Simulation summary

monoclinic As2Se3 in P21/c, monoclinic, N interstitial
functional: DD-RSH-CAM + a hydrogenic model with r2SCAN's band mass
remark: a lower state may be missing; this method missed its lab check
transition level above valence band (0/-1): 0.08 eV
transition level below conduction band (0/-1): 2.11 eV

monoclinic O2Zr in P21/c, monoclinic, Cd incorporated on the Zr sublattice, ground-state structure at each charge state q
functional: hybrid DFT (HSE06)
remark: not checked against measurements
lowest principal value of the elastic dipole (positive if it expands the crystal) (charge -2, Fermi level at the valence band top): 3.9 eV
middle principal value of the elastic dipole (positive if it expands the crystal) (charge -2, Fermi level at the valence band top): 9.3 eV
highest principal value of the elastic dipole (positive if it expands the crystal) (charge -2, Fermi level at the valence band top): 15.4 eV

aqueous cleavage of the Si-N bond of Si(NH2)2-NH in the ring Si(NH2)2NH(SiH2NH)2 (a cluster model of silicon nitride) by HF with H3O⁺, extra explicit H2O: 3, etchant: 1 mol/L, preassociated, mechanism: associative
functional: r2SCAN-D4/SMD//B3LYP-D4
remark: this method missed its lab check
Gibbs energy of the reactant complex relative to the separated reactants (25 °C): -31.3 kJ/mol
Gibbs energy of the first transition state relative to the separated reactants (Si-F forms, 25 °C): -17.5 kJ/mol
Gibbs energy of the first intermediate relative to the separated reactants (adduct, 25 °C): -82.0 kJ/mol
Gibbs energy of the second transition state relative to the separated reactants (Si-O forms, 25 °C): -62.7 kJ/mol
Gibbs energy of the second intermediate relative to the separated reactants (adduct, 25 °C): -82.9 kJ/mol
Gibbs energy of the third transition state relative to the separated reactants (2 H transfers, 25 °C): -69.2 kJ/mol

Ir4 cluster on a (101)-oriented α-cristobalite SiO2 substrate with an areal density of 4.9 Si-CH3/nm², lowest in energy among the flat-lying isomers
functional: r2SCAN+rVV10
shortest Ir-Ir distance within the cluster: 2.39 Å
shortest distance to a surface H atom: 1.75 Å
net Bader charge on the cluster: -0.01 e
net Hirshfeld spin moment on the cluster: 3.8 μB
adhesion energy against the free cluster frozen in this shape (positive if bound): 1.03 eV

a-HfO2 (6.7 OH/nm²), reaction FC6H4NH2 → FC6H4NH2* (which only swaps a proton with the surface), cell footprint 1.19 nm², gas pressure set to 10 Pa
functional: transition-state theory on ωB97M-V//r2SCAN+rVV10
remark: r2SCAN+rVV10 missed its lab check on sticking probabilities; a lower path may exist; one patch of a glass that a learned potential made; the saddle may be that of another motion; the step only swaps a proton, and leaves the molecule whole
Arrhenius activation energy of the reaction from the adsorbed state (250 °C): 1.20 eV
log10 of the rate constant of the reaction from the adsorbed state in s⁻¹ (250 °C): 1.5
log10 of the forward rate per site in s⁻¹, ignoring the reverse reaction (250 °C): 0.7

wurtzite AlN with Mg on 8.33% of the cation sites and Si on 8.33% of the cation sites, stress-free, one quasi-random Al40Mg4Si4N48 cell
functional: DFT (r2SCAN)
remark: the same calculation in r2SCAN+rVV10 missed its lab check
optical permittivity perpendicular to c: 4.20
optical permittivity along c: 4.40

a single Mo adatom on Cu(100) under 1.5% of biaxial tension
functional: DFT-PBEsol
remark: not checked against measurements
hopping diffusion barrier in the easiest direction: 0.613 eV
barrier for exchange with a surface atom: 0.564 eV

V_O near the a-Al2O3/β-Ga2O3(-201) interface, distance to interface 2 = 0.7 Å, in a-Al2O3, nearest neighbors 2 × Al, 2 × Ga
functional: TASK
remark: one site in one model; a lower structure may be missing; the same calculation in HSE06 missed its lab check
effective correlation energy U (charge +1): -0.19 eV

perovskite-type KNbO3, film orientation (001), biaxial strain -1%, space group Cm (No. 8), pseudocubic frame with a ≤ b
functional: r2SCAN+rVV10
remark: this method missed its lab check; functionals give different space groups; the cell is polar, so this may be a frozen ferroelectric's response; r2SCAN+rVV10 missed a lab check of how strain shifts anatase's soft mode
soft-mode frequency along a: 121 cm-1
soft-mode frequency along b: 121 cm-1
soft-mode frequency along c: 294 cm-1
soft-mode share of the ionic permittivity along a: 0.57
soft-mode share of the ionic permittivity along b: 0.57
soft-mode share of the ionic permittivity along c: 0.66

MoNCl3(ads) on β-Mo2N(001) (Mo/N-term.)
functional: r2SCAN+rVV10//rev-vdW-DF2
remark: the same calculation in rev-vdW-DF2 missed its lab check
formation energy (against Mo(s), HCl(g), NH3(g) and H2(g)): -5.51 eV

a-InZnO (In:Zn = 1:1), In atom (bonded to 6 O; 2.98 Å from the defect) at interstitial H (charge +1; as a hydroxyl; nearest metals Zn at 2.4 Å, Zn at 2.6 Å, In at 2.6 Å, In at 2.8 Å and In at 3.0 Å)
functional: DFT (r2SCAN)
remark: such values missed their lab check, which had only other elements; a learned potential made the glass
quadrupole coupling C_Q of ¹¹⁵In: -128 MHz
field-gradient asymmetry η: 0.65

a-Si2N2O surface with 1.7 NH2 nm⁻², 3.4 OH nm⁻² and 3.4 NH nm⁻², HfCl4 adsorbed on a full inhibitor layer of (dimethylamino)trimethylsilane (bound by SiMe3(NMe2) + H* → SiC3H9* + C2H7N; 2.5 per nm²), cell footprint 1.18 nm², gas pressure set to 10 Pa
functional: transition-state theory on optB88-vdW//r2SCAN+rVV10
remark: not checked against measurements; one patch of a glass that a learned potential made; the slab has a lower form; with estimated vibrations
log10 of the equilibrium fractional coverage by the intact molecule, ignoring reactions (250 °C): -9.4

clean (110) surface of molybdenum, C atom (bonded to H and 2 C, and to Mo of the surface; C-C 1.43 to 1.45 Å, C-surface Mo 2.53 Å; one of 3 alike) of intact adsorbed benzaldehyde, areal coverage of 0.89 per square nanometer
functional: PBEsol ΔSCF on r2SCAN+rVV10 geometries
remark: not checked against measurements
core-level C 1s binding-energy shift (relative to C bonded to H and 2 C in gaseous benzaldehyde, 1.38 and 1.40 Å from its heavy neighbours, after adding the adsorbate-free surface's work function): -1.26 eV

Al-terminated γ-TiAl(110) with one Al atom replaced by Ge at a depth of 5.5 Å, hkl relative to the axes of the 4-atom unit cell
functional: rev-vdW-DF2
height of Ge above the clean surface's top atoms: -5.55 Å
displacement of Ge from the lattice site: 0.00 Å
distance from Ge to the nearest Al: 2.81 Å
distance from Ge to the nearest Ti: 2.81 Å
Bader charge of Ge: -1.52 e
largest displacement of a host atom: 0.03 Å

Si2H6* dissociation to 2 SiH3* on Rh(111) pre-covered with 4.0 Cl atoms/nm², in-plane cell area 1.01 nm²
functional: optB88-vdW//rev-vdW-DF2
remark: not checked against measurements; it may split as it lands; an adsorbed state may be short-lived
reaction energy (each species adsorbed separately): -2.85 eV

the reaction H2O* + Cl* → HCl* + OH* on Mo/Si-terminated tetragonal MoSi2(110)
functional: r2SCAN+rVV10//rev-vdW-DF2
remark: not checked against measurements
reaction energy (each species adsorbed separately): 0.82 eV

InGaZnO4 in the amorphous phase, O atom (bonded to 1 In, 2 Ga and 1 Zn; 3.43 Å from the defect) at interstitial H (charge +1; as a hydroxyl; nearest metals Ga at 2.4 Å, Zn at 2.4 Å, Zn at 2.5 Å, Zn at 2.8 Å and Ga at 2.9 Å)
functional: HSE06 on r2SCAN geometries
remark: such values missed their lab check; a learned potential made the glass
quadrupole coupling C_Q of ¹⁷O: -2.63 MHz

surface step TaHI4* + H* ⟶ TaI4* + H2* on Al3Ta(110) terminated by Al
functional: rev-vdW-DF2
remark: this method missed its lab check
activation barrier from the separately adsorbed reactants: 1.13 eV

(0001)-oriented β-Si3N4 with 6.0 NH2 and 6.0 NH surface species per nm², band of the N-Si stretch of SiH3 bonded to N (mixed with the Si-N stretch of NH bonded to two Si; one mode per cell) at the reacting site after the step N-H* + SiH3(NiPr2) → N-SiH3* + HNiPr2, in-plane cell area of 1.5 nm²
functional: DFT-PBEsol
remark: not checked against measurements; the product may have lower forms; rough, from few k-points
infrared intensity (per cell, summed over both in-plane directions): 34 km/mol

Si0.5Ge0.5(100)(2×1) with one H per dimer atom, etch step (*Si)GeF3 + HF(g) + H2O(g) → *SiH + GeF4(g) + H2O(g) (HF breaking the last Ge-Si back bond, with H2O as the proton's relay; once the site has reacted with 2 HF), initial bond lengths at one Ge site: Ge–F 1.72, 1.74, 1.74 Å, Ge–Si 2.39 Å, cell area 1.22 nm²
functional: r2SCAN+rVV10
remark: one random arrangement of the alloy
lower bound on the transition state's imaginary frequency: 1046 cm-1

otherwise H-capped (2×2) InN(0001) bearing adatoms of nitrogen, reaction CH3* → CH3(g) (desorption of a radical) at a surface N adatom, In-H at a neighbouring site, 1.30 nm² periodic surface cell
functional: r2SCAN+rVV10
length of the N-C bond before it breaks: 1.47 Å

cubic AlIr in Pm-3m, cubic, Mg_Al at the (110) APB, displacement vector 1/2[1-11], after lateral displacement from the ideal structure
functional: DFT (r2SCAN)
Bader charge of Mg (on the site nearest the fault plane): 1.62 e
distance from Mg to its nearest atom (on the site nearest the fault plane): 2.628 Å
Bader charge of Mg (far from the fault): 1.64 e
distance from Mg to its nearest atom (far from the fault): 2.632 Å
relaxation volume (far from the fault): 1.0 Å³

gaseous SiF2I2, name: difluorodiiodosilane
functional: binary-encounter-Bethe (BEB) theory on Hartree-Fock orbitals with an ωB97M-V threshold
remark: not checked against measurements
peak total electron-impact ionization cross section: 13.2 Å²
electron energy at the peak of the ionization cross section: 67 eV

gaseous CrO2H2, name: dihydridodioxochromium
functional: PBE0-D3(BJ)//ωB97X-D3(BJ)
remark: not checked against measurements; the double hybrid and the other functionals disagree
vertical ionization energy: 11.98 eV
adiabatic ionization energy (the cation is rearranged): 7.77 eV
vertical electron affinity: 2.72 eV
adiabatic electron affinity: 3.33 eV
anion vertical detachment energy: 3.72 eV